DFT results

When strontium thiocyanate (Sr(SCN)2) (C2/c) is calculated with DFT-r2SCAN, the energy above hull is 144 meV/atom, the cohesive energy is 5.21 eV/atom and the density is 2.52 g/cm³.

When the (103) surface of Co2ScSi2 (I4/mmm) (Co-terminated, with Si beneath) is calculated with DFT-r2SCAN, the tensile surface stress averaged over directions is 0.5 N/m.